Computed values

Crystal; Space group; Method; Calculated band gap [eV]
La2Rh; Pnma; DFT (r2SCAN); 0.00
Ba3Sr6Mg6Cu6As4P8; C2/m; hybrid DFT (HSE06); 0.79
CoSbSe; Pmn2₁; hybrid DFT (HSE06); 0.24
Ni4TiGe3O12; R-3; hybrid DFT (HSE06); 4.51
Mg₃Al₆Si₂C₈; P2₁/c; hybrid DFT (HSE06); 2.69
NaSn₂O₃(OH)₃; Cm; r2SCAN+rVV10; 3.43
BaLa₄As₄S; I4/mmm; r2SCAN+rVV10; 0.15
NaSr₆Ni₄O₁₅; R32; DFT (r2SCAN); 0.00
Li₂Cr₂O₇ (lithium dichromate); Pnma; hybrid DFT (HSE06); 4.15
Ca₂SnSe₃; C2/m; DD-r2SCANH with spin-orbit coupling; 2.66
Ca₁₅Ge₉O₃₂; P1; hybrid DFT (HSE06); 3.71
SbSe₂; C2/m; hybrid DFT (HSE06); 1.18